Within r²SCAN+rVV10, Cs4SeCl2 (Cmmm) is found to have a compression modulus of 7 GPa.
Within DFT-r2SCAN, SrMgO2 (Pnma) is found to have an atomic volume of 13.8 Å^3/atom.
Within DFT-r2SCAN, LiMo3N4 (R3m) is found to have an atomic volume of 9.8 Å^3/atom.
The (211) surface plane of AgZnIn4 (P4/nbm) was studied in DFT-r2SCAN, where its surface formation energy equals 0.53 J m-2.
Within DFT-r2SCAN, rhombohedral Al4C3 (R-3m) is found to have a κL along the highest-κ direction at 300 K (r2SCAN, BTE) of 28.55 W/(m K).
Ni2Zr3S6 (R3) was studied in r²SCAN+rVV10, where its atomic volume equals 18.2 Å^3/atom.
Pt2GeO6 (Pnnm) was studied in QSGW, where its calculated Eg equals 3.05 eV.
Within DFT-r2SCAN, Be12BC5 (P4/nmm) is found to have a modulus of rigidity (G) of 216 GPa and an E of 473 GPa.